Computed values

## cubic Cs2NaLuBr6 [No. 225], at the lattice parameters of Cs2NaLuCl6
HSE06 results
computed band gap Eg: 5.70 eV

## monoclinic MgAuAl4 [No. 12]
HISS+SOC results
computed band gap Eg: 0.00 eV

## orthorhombic PbSi3CGe3 [No. 38], +2.25% (010) biaxial strain
HSE12s results
computed band gap Eg: 0.00 eV

## rhombohedral AuInSe2 [No. 166]
HSE06 results
computed band gap Eg: 0.79 eV

## rhombohedral ZnHgSi2O6 [No. 146]
QSGW results
computed band gap Eg: 4.74 eV

## rock-salt CdS [No. 225], -1% (001) biaxial strain
GW (G0W0@HSE06) results
computed band gap Eg: 1.32 eV
observed: unstrained CdS (wurtzite, P63mc): band gap 2.41 eV (300 K)

## Cs3Br2Cl [Cmcm]
PBEsol results
computed band gap Eg: 4.34 eV

## B2 TiRu, under +2.25% shear between [001] and [110]
vdW-DF2 results
computed band gap Eg: 0.00 eV
observed: unstrained TiRu (B2, Pm-3m): band gap 0 eV (a metal, no gap)

## orthorhombic In2AlGaNSb3 [No. 25]
HSE06 results
computed band gap Eg: 0.00 eV

## orthorhombic Mn5As [No. 65]
LDA+SOC results
computed band gap Eg: 0.00 eV

## Mg2CdZnO4 [P4mm], -1.5% biaxial strain in the (001) plane
revTPSS results
computed band gap Eg: 0.31 eV

## PdCu2 [P-3m1]
LDA results
computed band gap Eg: 0.00 eV